DFT results

Calculations on the reaction Hhfac → hfac* + H* (by O-H scission, opening one of the surface's Si-O bonds; Hhfac = hexafluoroacetylacetone (enol)) on a-SiO$_2$ with a surface OH coverage of 4.1 per nm² (supercell area 1.45 nm², p$_{gas}$ = 10 Pa) with transition-state theory on ωB97M-V//r2SCAN+rVV10 (remark: r2SCAN+rVV10 missed its lab check on sticking probabilities; one patch of a glass that a learned potential made; the slab has a lower form; with estimated vibrations) yield a log10 of the surface reaction rate constant relative to the adsorbed state, k in s⁻¹, T = 250 °C of 1.0.